Lu2SO2 (Ima2)
functional: MACE-MPA-0+D3(BJ) (machine-learned potential)
remark: doubtful: the cell and its end members may not have kept one structure
energy of mixing from Lu2S3 and Lu2O3 in the R-3c structure: 92.41 meV/atom

FeCoNi, (100)-cut slab, thickness ≈ 12 Å, indexed as {0001} in the underlying hexagonal cell, Pt substituted for the outermost Co
functional: PBE
density of states within about 0.2 eV of the Fermi level: 1.056 states/eV per atom
spin polarisation near the Fermi level: -18.61 %
largest spin moment on one atom: 2.367 μB

Ge6SiC(11-20) surface (P3m1), slab thickness = 9.6 Å
functional: r2SCAN
remark: doubtful: it includes the strain energy of another functional's geometry
surface energy: 0.84 J/m²

RhCuAl2 (C2/m)
functional: PBEsol
shortest distance between two atoms: 2.553 Å